DFT results

HfPtPd2(001) in No. 63, film thickness 4.6 Å by DFT-HSE06 → N(E) within ~0.2 eV of EF 0.295 states/eV per atom
FePd2Ni5 in No. 139 by DFT-PBEsol → softest optical mode frequency at q = 0 (negative if unstable) 127.9 cm^-1
TaRuCo in No. 194, neutral Co vacancy defect (Vac_Co), supercell size: 36 atoms, reference: pure elements by AM05 (remark: doubtful: it includes the strain energy of another functional's geometry) → defect formation energy 1.18 eV
CrN in No. 139, Cd replacing Cr (Cd_Cr), sublattice concentration 1/16 by DFT-r2SCAN → lattice constant a 2.965 angstrom, lattice parameter c 4.176 angstrom, average nearest-neighbor distance at the 6-coordinate dopant site 2.233 angstrom, ΔV/V (per-atom volumes) 2.562 %
V5Ru6Si(010) in No. 65, film thickness 6.3 Å by DFT-HSE06 → N(E) within ~0.2 eV of EF 0.547 states/eV per atom
La6RhSn2(10-10) in No. 189, film thickness 14.7 Å by BLYP (remark: doubtful: it includes the strain energy of another functional's geometry) → surface energy 0.58 J/m^2
Ge5Si2 in R3m, neutral Ge vacancy (site 1 of 10), 42-atom cell, Si-rich by r²SCAN+SOC (remark: doubtful: it includes the strain energy of another functional's geometry) → defect formation energy 2.81 eV
MnNi5Al2 in No. 139 by DFT-PBEsol → net magnetization 0.51 μB per atom
SrVCoP2 in No. 119 by r²SCAN+rVV10 → N(E) within ~0.4 eV of EF 0.591 states/eV per atom, DOS spin polarization near EF -11.62 %, largest atomic spin magnetic moment 1.241 μB
Sn2Bi3InSe8 in No. 12, S replacing Se (S_Se) (next to 3 Bi), S doping level: 6.25% by DFT-HSE06 → lattice constant a 13.77 angstrom, unit cell dimension b 4.110 angstrom, lattice parameter c 15.61 angstrom, average nearest-neighbor distance at the 3-coordinate dopant site 2.729 angstrom, ΔV/V (per-atom volumes) -0.470 %
Sn2Si5CGe6 in No. 1, neutral interstitial Si (Si_i), supercell size: 28 atoms, reference: pure elements by DFT (LDA) (remark: doubtful: it includes the strain energy of another functional's geometry) → defect formation energy 0.36 eV
RbKPb2As2 in No. 156 by DFT (LDA) → calculated width of the largest electronic gap close to EF 0.468 eV, calculated energy gap between occupied and unoccupied states 0.468 eV
ZrNbSi2As2 in P4mm, Hf substituting for Zr, 1 in 4 by DFT-HSE06 → ΔE_sub 0.26 eV
Sc2In3GaN6 in C2/m, neutral Ga-on-In antisite (site 1 of 2), 36-atom cell, from the pure elements by DFT-r2SCAN → defect formation energy -0.36 eV
Ni2AuCu(110) in No. 99, film thickness 7.7 Å by WC → calculated Eg 0.00 eV
SrAl2Te4(100) in No. 97, film thickness 4.1 Å by TASK → ionisation energy 5.71 eV
ScAsO3 in No. 160, neutral Ne interstitial (Ne_i), 35 atoms/cell by DD-PBE0 → calculated width of the largest electronic gap close to EF 6.374 eV, calculated energy gap between occupied and unoccupied states 6.374 eV
Mn2AuC in No. 166 by HSE03 → calculated Eg 0.00 eV
Zr2PdAl3 in No. 166, Ti replacing Zr (Ti_Zr), sublattice concentration 1/8 by r²SCAN+SOC → ΔE_sub 0.51 eV
AgRhGeS4 in No. 74, neutral Ge vacancy defect (Vac_Ge), 28 atoms/cell by r²SCAN+rVV10 → largest atomic spin magnetic moment 0.405 μB
Hf3Si2 in No. 127, Y replacing Hf (Y_Hf) (6-fold site), sublattice concentration 1/18 by DFT-r2SCAN → lattice constant a 7.011 angstrom, lattice parameter c 3.695 angstrom, average nearest-neighbor distance at the 6-coordinate dopant site 2.847 angstrom, ΔV/V (per-atom volumes) 1.570 %
NiCuZnAl(110) in No. 99, film thickness 8.2 Å by DFT (LDA) (remark: doubtful: it includes the strain energy of another functional's geometry) → surface energy 1.71 J/m^2
NbMo2SSe5 in Cm, sheet, 1 layer by HSE06+D3(BJ) (remark: doubtful: it includes the strain energy of another functional's geometry) → enthalpy of formation -0.69 eV/atom
FeCo2B in Pna21 by DFT-PBEsol → calculated Eg 0.00 eV
BiAlF6 in No. 148 by M06-SX → calculated width of the largest electronic gap close to EF 7.606 eV, calculated energy gap between occupied and unoccupied states 7.606 eV
VSnS2Se2 in Cm, I substituting for Se (next to 1 Sn and 2 V), 1 in 12 by SevenNet-0 (machine-learned potential) (remark: doubtful: it includes the strain energy of another functional's geometry) → ΔE_sub -0.22 eV
chalcopyrite AgInS2 in No. 122, Si replacing In (Si_In), sublattice concentration 1/8 by r²SCAN+D3(BJ) → ΔE_sub 1.29 eV
Al2B3N5 in No. 44, Ga replacing B (Ga_B) (site 2 of 2), Ga doping level: 6.67% by DFT-HSE06 → calculated width of the largest electronic gap close to EF 4.456 eV, calculated energy gap between occupied and unoccupied states 4.456 eV
V4AuSiC2 in P-6m2, (11-20) surface, 7.3 Å film by r²SCAN+SOC → calculated Eg 0.00 eV
Ac4Cu2Ag2O4SeS3 in No. 42 by DFT-PBEsol → cell volume per atom 18.9 Å^3/atom
Cs2SnCl4Br2(100) in No. 139, film thickness 3.8 Å by HSEsol → electron affinity 3.65 eV
PdPtNi6B4 in No. 38 by TPSS (remark: doubtful: it includes the strain energy of another functional's geometry) → alloy formation enthalpy from the Fmm2 parent compounds PdNi3B2 and PtNi3B2 -0.445 meV atom⁻¹